* Hf1 Ni6 Sn1 in P4/mmm, neutral V$_{\mathrm{Sn}}$ defect, 32-site supercell, all Δμ = 0 relative to the elemental phases: SevenNet-l3i5 (machine-learned potential) ΔE$_{f}$ 2.50 eV
* InGaAl5P7 in R3m, neutral P vacancy (site 5 of 7), 42-atom cell, from the pure elements: HSE06 (remark: doubtful: it includes the strain energy of another functional's geometry) ΔE$_{f}$ 4.56 eV
* CdSnO2 in Pmm2, neutral Cd vacancy (site 1 of 2), 24-atom cell, from the pure elements: r2SCAN+D3(BJ) (remark: doubtful: a label or description may not fit the structure that was computed) ΔE$_{f}$ 2.65 eV
* Cs1 H2 N1 in P1, neutral H$_{\mathrm{i}}$ defect, 52-site supercell, all Δμ = 0 relative to the elemental phases: PBEsol (remark: doubtful: the cell isn't fully relaxed) ΔE$_{f}$ 0.22 eV
* Mo2 Se8 V1 W1 in Pmm2, neutral Mo$_{\mathrm{i}}$ defect, 24-site supercell, all Δμ = 0 relative to the elemental phases: MACE-MPA-0 (machine-learned potential) (remark: doubtful: it includes the strain energy of another functional's geometry) ΔE$_{f}$ 2.14 eV
* Al10 Cu2 Mo3 W1 in Cmmm, neutral Al$_{\mathrm{Mo}}$ defect (next to 12 Al), 32-site supercell, all Δμ = 0 relative to the elemental phases: HSE06 (remark: doubtful: it includes the strain energy of another functional's geometry) ΔE$_{f}$ 2.86 eV
* Al1 Ga1 Pt2 Sr2 in C2/c, neutral Al$_{\mathrm{i}}$ defect, 24-site supercell, all Δμ = 0 relative to the elemental phases: BEEF-vdW (remark: doubtful: it includes the strain energy of another functional's geometry) ΔE$_{f}$ 2.11 eV
* Sb2 Sc2 Y1 Zr1 in I4mm, neutral V$_{\mathrm{Y}}$ defect, 30-site supercell, all Δμ = 0 relative to the elemental phases: r²SCAN ΔE$_{f}$ 2.96 eV
* ordered AlAs$_{0.875}$Sb$_{0.125}$ in Cm, neutral Al$_{\mathrm{i}}$ defect, 48-site supercell, all Δμ = 0 relative to the elemental phases: MACE-MPA-0 (machine-learned potential) ΔE$_{f}$ 1.76 eV
* Cu1 O8 P2 Sr2 in C2/m, neutral V$_{\mathrm{P}}$ defect, 26-site supercell, all Δμ = 0 relative to the elemental phases: PBEsol (remark: not the ground state; doubtful) ΔE$_{f}$ 11.78 eV
* Al4 Cu1 Ru3 in Pmmm, neutral V$_{\mathrm{Ru}}$ defect (14-fold site), 32-site supercell, all Δμ = 0 relative to the elemental phases: r2SCAN+SOC (remark: doubtful: it includes the strain energy of another functional's geometry) ΔE$_{f}$ 2.02 eV
* Cs3 O5 Re1 in Cmcm, neutral V$_{\mathrm{O}}$ defect (site 1 of 3), 36-site supercell, all Δμ = 0 relative to the elemental phases: MACE-MPA-0 (machine-learned potential) ΔE$_{f}$ 3.30 eV